Computed values

Within RPBE ΔSCF on r²SCAN+rVV10 geometries, a Ni atom (in C10H9Ni; bonded to 4 C, and to 4 Mo of the surface) of reacted NiCp2 (split into C10H9Ni (on Mo) and H (on Mo)) on pristine Mo(110) (coverage 0.89 per nm²) (remark: not checked against measurements; other products may be lower; less sure for a transition metal in a compound) is found to have a core-level Ni 2p3/2 binding-energy shift (relative to Ni bonded to 4 C in gaseous Ni(CO)4, after adding the adsorbate-free surface's work function) of -3.99 eV. A surface Ni atom (bonded to 9 Ni, and to Cl of the adsorbate; level with the adsorbate-free surface's top heavy atom; one of 7 alike) beside the adsorbed product of the step MoCl5 → MoCl4* + Cl* on pristine Ni(111) (coverage 1.20 per nm²) was studied in r²SCAN ΔSCF on r²SCAN+rVV10 geometries (remark: its lab check passed, but had no case like this; the product may have lower forms; about the mean of a spin-split line), where its core-level Ni 2p3/2 binding-energy shift (relative to the substrate's own line) equals -0.39 eV, its initial-state part of the Ni 2p3/2 shift (relative to the substrate's own line) equals -0.31 eV and its final-state (screening) part of the Ni 2p3/2 shift (relative to the substrate's own line) equals -0.08 eV.